r²SCAN on r²SCAN+rVV10 geometries predicts that the reaction In-O + HCl → In-Cl + H-O of one molecule with one In-O bond in a-In₂O₃ (lowest among the bonds of this kind examined) (remark: the same calculation in r2SCAN+rVV10 missed its lab check on reaction energies; a learned potential made the glass; the search is unsure in glasses with a metal; the attacked bond doesn't fully break) has a reaction energy relative to the gas-phase molecule and the pristine glass (negative = exothermic) of -0.26 eV.
r²SCAN+rVV10//rev-vdW-DF2 predicts that the step TiF₄* + SiI₃* → TiF₃* + SiFI₃* on the Si/Ti-terminated (131) facet of C54-TiSi₂ (axes a < b < c) (remark: this method puts whole depositions too far uphill; an adsorbate has partly split; close to its periodic image, so may depend on the cell's size) has a reaction energy at infinite separation of the adsorbed species of 0.15 eV.
r²SCAN+rVV10 predicts that the reaction Y-O + NH3 → Y-NH2 + H-O of one molecule with one Y-O bond in a-Y₂Si₂O₇ (one typical site: 2.37 Å bond, attacked Y with 7 O neighbors, leaving O with 1 Si and 2 Y neighbors, angles to the bond 87° and 129°) (remark: this method missed its lab check on reaction energies; a learned potential made the glass; other bonds change too; the search is unsure in glasses with a metal; the attacked bond doesn't fully break) has a reaction energy relative to the gas-phase molecule and the pristine glass (negative = exothermic) of 1.85 eV.
optB88-vdW//rev-vdW-DF2 predicts that the reaction (Cp)* → cyclo[CCHCHCHCH]* + H* on Sc/Si-terminated ScSi(010) (axes c < a < b) (remark: not checked against measurements) has a reaction energy at infinite separation of the adsorbed species of 0.38 eV.
r²SCAN+rVV10//rev-vdW-DF2 gives the reaction HCl* → Cl* + H* on Si-terminated NiSi2(111) precovered with 15.6 Ni per nm² (1.15 nm² cell) (remark: not checked against measurements) a reaction energy at infinite separation of the adsorbed species of -0.61 eV.
RPBE//rev-vdW-DF2 gives the AlH₃Cl* + RuCl₃* → RuHCl₃* + AlH₂Cl* step on the (110) surface of RuAl with mixed Al/Ru termination (remark: this method puts whole depositions too far uphill) a reaction energy at infinite separation of the adsorbed species of -1.34 eV.
r²SCAN+rVV10//rev-vdW-DF2 predicts that the reaction Rh(cyclo[CH2CH2CHCHCH2CHCHCH])(EtCp)* → Rh(EtCp)* + cyclo[CH2CH2CHCHCH2CHCHCH]* on Rh(100) (remark: this method puts whole depositions too far uphill; a bond is so stretched that an adsorbate may be little more than its pieces) has a reaction energy at infinite separation of the adsorbed species of -0.43 eV.
rev-vdW-DF2 predicts that the reaction CCCH₂CH₂CHO* + O* → CCCH₂CH₂CO* + OH* on the Ir(100) surface (remark: not checked against measurements) has a reaction energy at infinite separation of the adsorbed species of -0.78 eV.
HSE06-D3(BJ)//r²SCAN+rVV10 with a ωB97M-V cluster correction gives the reaction Sn-O-H* + SiH3(NiPr2) → Sn-O-SiH3* + HNiPr2 (next cycle's ligand exchange; following O-H* + SnCl4 → O-SnCl3* + HCl and then O-SnCl3* + H2O → O-SnCl2(OH)* + HCl and then O-SnCl2(OH)* + H2O → O-SnCl(OH)2* + HCl and then O-SnCl(OH)2* + H2O → O-Sn(OH)3* + HCl; the grafted Sn is bonded to one O and one OH of the surface) on α-cristobalite SiO2(101) with 4.9 single silanols per nm² (1.63 nm² cell) (remark: not checked against measurements; other bonds change too; the starting surface has a lower form) a ΔE_rxn (separated reactants → separated products) of -1.17 eV, an energy of the adsorbed products relative to the separated reactants, prior to desorption of -2.05 eV and a desorption energy of the gaseous byproduct of 0.88 eV.
rev-vdW-DF2 predicts that the reaction HfH(cyclo[CCHCHCHCH])(NH)Cl* → HfH(cyclo[CCHCHCHCH])Cl* + NH* on Hf/N-terminated HfN(100) (remark: this method puts whole depositions too far uphill) has a reaction energy at infinite separation of the adsorbed species of 1.32 eV.
rev-vdW-DF2 gives Si₂H₆* → SiH₃SiH₂* + H* on Si-terminated PtSi(011) (b < a < c) with 15.8 Si nm⁻² preadsorbed (1.58 nm² of surface per periodic cell) (remark: not checked against measurements; the surface itself rearranges; the layer rearranges into a lower form than its reference; an adsorbed state may be short-lived; the search may have missed a lower arrangement of the layer) a reaction energy at infinite separation of the adsorbed species of -1.32 eV.
r²SCAN+rVV10 gives the etch step (*Si)3CH + O(g) → (*Si)3C• + OH(g) (O• taking H) on 4H-SiC(0001̄) with one H on each top C atom (simulation cell with a 0.98 nm² cross-section parallel to the surface) (remark: not checked against measurements; on the hexagonally stacked one of this polytype's two terraces) a ΔE_rxn (separated reactants → separated products) of -0.32 eV.
ωB97M-V//r²SCAN+rVV10 gives the etch step F2(g) → F (on 1 O and 2 Ti) + F (on 1 Ti), with the surface's Ti-O parted (F2 breaking its F-F bond) on adsorbate-free anatase TiO₂(001) (simulation cell with a 1.28 nm² cross-section parallel to the surface) (remark: not checked against measurements; the surface is metastable, as it has a lower form) a product energy with respect to the separated reactants of -3.54 eV.
RPBE//r²SCAN+rVV10 predicts that the ligand transfer F* + Al(C2H5)3 → C2H5* + AlF(C2H5)2, which hands C2H5 to a top Al atom (originally bonded to 3 O and 3 F) on fluorinated α-Al2O3(0001), with 15.3 F per nm² (1.37 nm² cell) (remark: not checked against measurements; a surface atom is also pulled from its site) has a ΔE_rxn (separated reactants → adsorbed products, before desorption) of 0.73 eV.
RPBE//rev-vdW-DF2 gives the reaction SiCl4* → SiCl3* + Cl* on Si/Ti-terminated Ti5Si3(0001) (remark: not checked against measurements; the program warned about an electronic state) a reaction energy at infinite separation of the adsorbed species of -2.21 eV.
rev-vdW-DF2 gives the reaction N2H4* → 2 NH2* on Ru(10-15) precovered with 0.6 cymene per nm² (1.69 nm² cell, cymene: p-cymene) (remark: not checked against measurements; the search may have missed a lower arrangement of the layer) a reaction energy at infinite separation of the adsorbed species of -2.47 eV.
r²SCAN+rVV10//rev-vdW-DF2 gives the reaction Pt(MeCp)(CH3)3* + O* → Pt(CH3)3* + cyclo[C(CH3)(O)CHCHCHCH]* on Pt(111) (remark: this method puts whole depositions too far uphill) a reaction energy at infinite separation of the adsorbed species of -2.23 eV.
r²SCAN+rVV10 gives the reaction Se-Se + H2S → Se-SH + H-Se of one molecule with one Se-Se bond in a-GeSe₂ (arithmetic mean across 3 typical bonds) (remark: this method missed its lab check on reaction energies; a learned potential made the glass; many such bonds gave no path) a reaction energy relative to the gas-phase molecule and the pristine glass (negative = exothermic) of 0.21 eV.
r²SCAN on r²SCAN+rVV10 geometries gives the reaction Nb-O + NH3 → Nb-NH2 + H-O of one molecule with one Nb-O bond in amorphous Nb2O5 (at one 3.39 Å bond picked for a low transition state, with the attacked Nb bonded to 5 O, and the leaving O to 2 Nb at angles of 113° and 134° to the bond) (remark: the same calculation in r2SCAN+rVV10 missed its lab check on reaction energies; a learned potential made the glass; other bonds change too; the search is unsure in glasses with a metal; the attacked bond doesn't fully break; counted from a lower form of the glass) a reaction energy relative to the gas-phase molecule and the pristine glass (negative = exothermic) of -0.21 eV.
HSE06-D3(BJ)//r²SCAN+rVV10 gives the reaction O-H* + O-Ta(NtBu)(NEt2)2* → (O)2Ta(NtBu)(NEt2)* + HNEt2 (later ligand exchange; following O-H* + Ta(NtBu)(NEt2)3 → O-Ta(NtBu)(NEt2)2* + HNEt2; the grafted Ta is bonded to two O and one OH of the surface) on hydroxylated monoclinic HfO₂(001), with 7.6 bridging OH per nm² (calculated in a cell of 1.06 square nanometers) (remark: not checked against measurements) a reaction energy to the separated products of 1.66 eV, a best-site reaction energy to the separated products of 0.92 eV, a reaction energy to the adsorbed products, before desorption of -0.04 eV and a desorption energy of the gaseous byproduct of 1.70 eV.
rev-vdW-DF2//r²SCAN+rVV10 gives the etch step (*Ge)3Ge(NH2) + HCl(g) → (*Ge)2GeCl(NH2) + *GeH (HCl breaking the Ge-Ge back bond) on Ge(111), with one H on each top Ge atom (1.25 nm² cell) (remark: not checked against measurements) a product energy with respect to the separated reactants of 0.34 eV.
r²SCAN+rVV10//rev-vdW-DF2 predicts that CH₃CNC(CH₂)CH₂(a) → CH₂C(CH₂)NCCH₂(a) + H(a) on CoSi₂(110)-Co/Si (remark: not checked against measurements; the surface itself rearranges) has a reaction energy at infinite separation of the adsorbed species of 0.06 eV.
r²SCAN+rVV10 predicts that the etch step H2O2(g) → H2O (near the surface, with no covalent bond to it) + O (on the site's neighbour Ge and a further Ge), with the surface's Ge-Ge parted (the first reaction of H2O2 near the Si-Ge back bond of (*Ge)(*GeH)(*Si)SiH) on H/Si₀.₅Ge₀.₅(100)-(2×1) at a coverage of one H on each dimer atom (near the site: one Ge that starts bonded to Si at 2.40, Ge at 2.43, Ge at 2.45 and Ge at 2.45 Å, 1.22 nm² cell) (remark: not checked against measurements; a structure isn't fully relaxed; one random arrangement of the alloy) has an energy of reaction (infinitely separated reactants to product) of -1.43 eV.
rev-vdW-DF2//r²SCAN+rVV10 predicts that the reaction InMe3 → InMe2* + Me* (dissociative adsorption) on uncovered RuO₂(110) surface (cell cross-section 1.18 nm² parallel to the surface) (remark: not checked against measurements; its electronic state is in doubt; r2SCAN+rVV10's magnetism here may be an artefact) has an E_rxn (product vs. separated reactants) of -2.18 eV and an E(product, best site found) − E(separated reactants) of -2.73 eV.
r²SCAN+rVV10//rev-vdW-DF2 predicts that the surface step SiF₂CH₃* → CH₃* + SiF₂* on molybdenum/silicon-terminated tetragonal MoSi₂(110) (remark: not checked against measurements) has a reaction energy at infinite separation of the adsorbed species of 0.56 eV.
RPBE//rev-vdW-DF2 predicts that the Langmuir–Hinshelwood step HCOOH* + F* → HCOO* + HF* on the (321) surface of Mo precovered with 10.8 F per nm² (1.11 nm² of surface per periodic cell) (remark: not checked against measurements) has a reaction energy at infinite separation of the adsorbed species of 0.11 eV.
r²SCAN+rVV10 predicts that the reaction Si-O + NH3 → Si-NH2 + H-O of one molecule with one Si-O bond in amorphous SiOₓ with x = 1.5 (modelled as Si44O66) (mean over 3 typical bonds) (remark: this method missed its lab check on reaction energies; the glass is a bond-switching model) has a reaction energy relative to the gas-phase molecule and the pristine glass (negative = exothermic) of 1.13 eV.
r²SCAN+rVV10 predicts that the reaction Si-N + HCl → Si-Cl + H-N of one molecule with one Si-N bond in a-Si₄O₅N₂ (one representative scissile bond of 1.71 Å making angles of 113° and 119° at N, first shells: 1 O and 3 N around the attacked Si, 3 Si around the leaving N) (remark: this method missed its lab check on reaction energies; a learned potential made the glass; the attacked bond doesn't fully break) has a reaction energy relative to the gas-phase molecule and the pristine glass (negative = exothermic) of 1.14 eV.
r²SCAN+rVV10 predicts that the reaction Na-O + HF → Na-F + H-O of one molecule with one Na-O bond in a-Na₂Si₂O₅ (at one typical 2.23 Å bond of the attacked NaO5 unit, leaving-group O attached to 1 Si and 3 Na, its other bonds at 97°, 97° and 134° to this one) (remark: this method missed its lab check on reaction energies; a learned potential made the glass; other bonds change too; the search is unsure in glasses with a metal; the molecule falls apart with no barrier; the attacked bond doesn't fully break) has a reaction energy relative to the gas-phase molecule and the pristine glass (negative = exothermic) of -1.01 eV.
rev-vdW-DF2 gives the reaction CH₃I* → CH₃* + I* on Al-terminated D023-ZrAl₃(110) (remark: not checked against measurements) a reaction energy at infinite separation of the adsorbed species of -1.86 eV.
rev-vdW-DF2 on r²SCAN+rVV10 geometries predicts that the reaction Te-O + H2O → Te-OH + H-O of one molecule with one Te-O bond in amorphous TeO2 (at one 2.13 Å bond picked as typical, with the attacked Te bonded to 4 O, and the leaving O to 2 Te at an angle of 132° to the bond) (remark: the same calculation in r2SCAN+rVV10 missed its lab check on reaction energies; a learned potential made the glass; other bonds change too) has a reaction energy relative to the gas-phase molecule and the pristine glass (negative = exothermic) of 0.05 eV.
rev-vdW-DF2 gives the elementary reaction Ta(CH3O)(NH2)* + H* → Ta(NH2)* + CH3OH* on ε-TaN(10-11) with N termination (remark: this method puts whole depositions too far uphill) a reaction energy at infinite separation of the adsorbed species of 1.98 eV.